Simulation summary

## the reaction H2* → 2 H* on Ir(211) precovered with 2.2 (Cp) per nm², 1.82 nm² cell
rev-vdW-DF2 results
remark: this method missed its lab check on clean surfaces' barriers; the saddle is mainly another motion than the bond's breaking
reverse activation barrier from the separately adsorbed products: 1.14 eV

## the reaction HCOOH* → COOH* + H* on Ru(10-15) precovered with 1.2 dmbd per nm², 1.69 nm² cell, dmbd: 2,3-dimethylbutadiene
optB88-vdW//rev-vdW-DF2 results
remark: the same calculation in rev-vdW-DF2 missed its lab check on clean surfaces' barriers
reverse activation barrier from the separately adsorbed products: 1.06 eV